formula, symmetry, case, theory, remark, result
rhombohedral Cu6 Zn1 (10-11) surface, R-3, t_film = 8.5 Å, r2SCAN, -, avg. NN distance rNN 2.452 Å; film thickness (nucleus to nucleus) 7.576 Å; minimum atomic pair distance r_min 2.396 Å
monoclinic Cu5 Si1, Cm, "Al substituting for Si (Al(Si)), on 1 of 6 sublattice sites", PBEsol, -, ΔE_sub -0.38 eV
Sc3Co2Zn3, P31m, -, vdW-DF-cx, -, electronic density of states near the Fermi level (within about 0.4 eV) 0.796 states/eV per atom
MnPtSe4, C2/m, -, r²SCAN+rVV10, "not the ground state; doubtful: the moment doesn't fit the electron count, so bands are partly filled on this k-mesh", maximum spin magnetic moment on a single atom 3.530 μB
cubic Al1 Cr4 V1, F-43m, -, r2SCAN, -, electronic density of states near the Fermi level (within about 0.4 eV) 0.539 states/eV per atom
trigonal Cl6 Li1 Rb1 Te1 (11-20) surface, P312, t_film = 9.9 Å, optB88-vdW, -, EA 4.83 eV
NiFe, -, "(110) film, about 9 Å thick ({100} on the underlying cubic axes), with Co for the outermost Fe", vdW-DF-cx, -, magnetization M 1.47 μB/atom
CaIrO3-type MgGeO3, -, "Mo substituting for Ge (Mo(Ge)), on 1 of 6 sublattice sites", LDA, -, computed E_LUMO − E_HOMO 0.000 eV